* rhombohedral Sc3GaAl4N8 (space group R-3m, no. 166): PET-OMat-S (machine-learned potential) E_f -1.3 eV per atom
* rhombohedral PtSnMoSe6 (space group R3, no. 146), atomically thin sheet, 1 layer: LDA (remark: doubtful: it includes the strain energy of another functional's geometry) E_f -0.2 eV per atom
* hexagonal molybdenum phosphide: PW91 (remark: doubtful: it includes the strain energy of another functional's geometry) E_f -0.7 eV per atom
* orthorhombic Al3As2Sb (space group Imm2, no. 44): MACE-MPA-0 (machine-learned potential) E_f -0.4 eV per atom
* orthorhombic ordered NiSi0.5Ge0.5 (space group Pmc2_1, no. 26): MACE-MPA-0 (machine-learned potential) E_f -0.4 eV per atom
* monoclinic Sn2Ge2Se2STe (space group Pm, no. 6): rSCAN (remark: doubtful: it includes the strain energy of another functional's geometry) E_f -0.2 eV per atom
* monoclinic Bi2InSbTe6 (space group Pm, no. 6), atomically thin sheet, 1 layer: PBE+D3 E_f -0.2 eV per atom
* In5AsSb4 (space group I-4m2): PBE E_f -0.1 eV per atom
* trigonal ZrTe2 (zirconium ditelluride) (space group P-3m1, no. 164), atomically thin sheet, 1 layer: MACE-MPA-0 (machine-learned potential) (remark: doubtful: it includes the strain energy of another functional's geometry) E_f -0.9 eV per atom
* cubic FeGa (space group Pm-3m, no. 221): LDA (remark: doubtful: it includes the strain energy of another functional's geometry) E_f -0.1 eV per atom
* rhombohedral ordered Sn0.75Ge0.25Te (space group R3m, no. 160): PBE (remark: doubtful: it includes the strain energy of another functional's geometry) E_f -0.2 eV per atom
* MnP-type palladium monogermanide (space group Pnma, no. 62): optB88-vdW (remark: doubtful: it includes the strain energy of another functional's geometry) E_f -0.3 eV per atom
* orthorhombic TaV2C3 (space group Immm, no. 71): PET-MAD-S 1.6 (machine-learned potential) E_f -0.6 eV per atom
* In3SbS4 (space group I-43m): AM05 E_f -0.1 eV per atom
* Hf6ZrMoN4 (space group Imm2): WC (remark: doubtful: it includes the strain energy of another functional's geometry) E_f -1.2 eV per atom
* cubic ordered AuAl1.25Ga0.75 (space group P-43m, no. 215): PBEsol E_f -0.4 eV per atom
* monoclinic YSc2Al3N6 (space group P2/m, no. 10): PET-MAD-S 1.6 (machine-learned potential) E_f -1.5 eV per atom
* rhombohedral ZnCdSn2O6 (space group R3, no. 146): AM05 E_f -1.4 eV per atom
* hexagonal WSeTe (space group P6_3mc, no. 186), atomically thin sheet, 1 layer: rVV10 E_f -0.1 eV per atom
* rhombohedral NiRu (space group R-3m, no. 166): WC E_f 0.2 eV per atom
* cubic Te3Se5 (space group Pm-3m, no. 221): PET-OMAD-S (machine-learned potential) E_f 0.0 eV per atom
* trigonal GaBNSb (space group P3m1, no. 156): PBE+D2 (remark: doubtful: it includes the strain energy of another functional's geometry) E_f 0.1 eV per atom
* Ge2Sb2Se2TeS2 (space group Cm): LDA E_f -0.2 eV per atom
* monoclinic MoSTe (space group Cm, no. 8), atomically thin sheet, 1 layer: PET-OMAD-S+D3(BJ) (machine-learned potential) E_f -0.5 eV per atom